r2SCAN+rVV10 predicts that rutile SnO2 [P42/mnm] (remark: the highest polar mode's) has a TO phonon at Γ of 608 cm⁻¹.
HSE06+D3 gives sodium iridium oxide (Na2IrO3) [C2/m, no. 12] (remark: the highest polar mode's) a TO phonon at Γ of 604 cm⁻¹.
optB88-vdW predicts that rock-salt CoO [Fm-3m, no. 225] (remark: the mean of the levels into which its lower symmetry splits it) has a TO phonon at Γ of 358 cm⁻¹. As measured, it has a zone-centre TO phonon of 347 cm⁻¹ (rock-salt, neutron scattering).
r2SCAN+D4 predicts that wurtzite AlN [P63mc] (remark: the highest polar mode's) has a TO phonon at Γ of 685 cm⁻¹. In the lab, it shows a zone-centre TO phonon of 670.8 cm⁻¹ (wurtzite, E1, Raman spectroscopy).
r2SCAN+U gives o-TbMnO3 (remark: the highest polar mode's) a TO phonon at Γ of 580 cm⁻¹.
AM05 predicts that rock-salt EuSe [Fm-3m] has a TO phonon at Γ of 147 cm⁻¹. Measurements on EuSe (Fm-3m) find a zone-centre TO phonon of 127.8 cm⁻¹ (cubic, 300 K, IR measurement).
PBE+D3 gives rock-salt RbBr [Fm-3m] a TO phonon at Γ of 87.6 cm⁻¹. Measurements on it find a zone-centre TO phonon of 88 cm⁻¹ (infrared reflectivity oscillator fit).
r2SCAN-L predicts that B1 KI has a TO phonon at Γ of 102 cm⁻¹. Experimentally, it has a zone-centre TO phonon of 101 cm⁻¹ (table mostly at 300 K).
MS2 predicts that B1 KF has a TO phonon at Γ of 184 cm⁻¹. Experiment gives it a zone-centre TO phonon of 192 cm⁻¹ (far-infrared spectroscopy).
revPBE gives HoPO4 [I41/amd, no. 141] (remark: the highest polar mode's) a TO phonon at Γ of 998 cm⁻¹.
revTPSS predicts that cubic diamond (C) has a TO phonon at Γ of 1301 cm⁻¹ and a LO phonon at Γ of 1301 cm⁻¹. As measured, it has a zone-centre TO phonon of 1330 cm⁻¹ (diamond, table mostly at 300 K) and a zone-centre LO phonon of 39.9 THz (diamond, 300 K, degenerate TO/LO mode, Raman spectroscopy).
r2SCAN0 gives gallium arsenide (GaAs) a TO phonon at Γ of 275 cm⁻¹. In the lab, it shows a zone-centre TO phonon of 270 cm⁻¹ (zincblende, k = 0).
HSEsol gives zinc-blende GaP [F-43m] a TO phonon at Γ of 371 cm⁻¹. When GaP (F-43m) is measured, the zone-centre TO phonon is 11 THz, or 367 cm⁻¹ (given as lowest phonon mode).
HSE06+D3 predicts that 1T-ZrS2 [P-3m1] (remark: the highest polar mode's) has a TO phonon at Γ of 346 cm⁻¹.
optB86b-vdW predicts that B2 TlBr has a TO phonon at Γ of 43.6 cm⁻¹. Experimentally, it has a zone-centre TO phonon of 5.6 meV, or 45.2 cm⁻¹ (CsCl type, 4 K).
AM05 gives lithium fluoride (LiF) a TO phonon at Γ of 284 cm⁻¹. When it is measured, the zone-centre TO phonon is 308 cm⁻¹ (table mostly at 300 K).
PBEsol+U, on the crystal relaxed again in that gives ilmenite NiTiO3 [R-3] (remark: the highest polar mode's) a TO phonon at Γ of 678 cm⁻¹.
PBE0 gives rock-salt NaCl [Fm-3m] a TO phonon at Γ of 158 cm⁻¹. Experiment gives NaCl (Fm-3m) a zone-centre TO phonon of 162 cm⁻¹ (NaCl type).
HSE06 hybrid DFT predicts that rock-salt NbC [Fm-3m] has a TO phonon at Γ of 547 cm⁻¹. Experiment gives it a zone-centre TO phonon of 17 THz (zone-centre optical mode, TO and LO not distinguished).
r2SCAN+U predicts that strontium hexaferrite (SrFe12O19) (remark: the highest polar mode's) has a TO phonon at Γ of 693 cm⁻¹.
optB86b-vdW gives indium antimonide (InSb) a TO phonon at Γ of 170 cm⁻¹. In experiments on it, the zone-centre TO phonon is 185 cm⁻¹ (cubic).
rVV10 gives cadmium telluride (CdTe) a TO phonon at Γ of 133 cm⁻¹. Experiment gives CdTe (F-43m) a zone-centre TO phonon of 140 cm⁻¹ (cubic).
r2SCAN-L predicts that rock-salt CaS has a TO phonon at Γ of 231 cm⁻¹. As measured, CaS (Fm-3m) has a zone-centre TO phonon of 229 cm⁻¹.
B3LYP predicts that potassium niobium oxide (KNb3O8) [Cmcm, no. 63] (remark: the highest polar mode's) has a TO phonon at Γ of 1000 cm⁻¹.
AM05 gives zinc-blende ZnS [F-43m] a TO phonon at Γ of 273 cm⁻¹. In the lab, it shows a zone-centre TO phonon of 282 cm⁻¹ (zincblende).
r2SCANh gives cubic perovskite BaZrO3 (remark: the highest polar mode's) a TO phonon at Γ of 501 cm⁻¹.
r2SCAN meta-GGA predicts that Ba3V2O8 [R-3m] (remark: the highest polar mode's) has a TO phonon at Γ of 872 cm⁻¹.
BEEF-vdW gives galena (PbS) [Fm-3m] a TO phonon at Γ of 27.3 cm⁻¹. Experimentally, it has a zone-centre TO phonon of 67 cm⁻¹ (NaCl type, 77 K).
rVV10 gives rock-salt EuS [Fm-3m, no. 225] a TO phonon at Γ of 207 cm⁻¹. When it is measured, the zone-centre TO phonon is 178 cm⁻¹ (300 K).
r2SCAN+rVV10 predicts that wurtzite GaN [P63mc] (remark: the highest polar mode's) has a TO phonon at Γ of 559 cm⁻¹. Experimentally, it has a zone-centre TO phonon of 561 cm⁻¹ (wurtzite, 298 K, E1, Raman).
r2SCANh predicts that ceria (CeO2) [Fm-3m] has a TO phonon at Γ of 269 cm⁻¹. When it is measured, the zone-centre TO phonon is 275 cm⁻¹ (F1u mode).
MS2 gives PbF2 [Fm-3m] a TO phonon at Γ of 105 cm⁻¹. Experiment gives PbF2 (Fm-3m) a zone-centre TO phonon of 102 cm⁻¹ (fluorite, 298 K).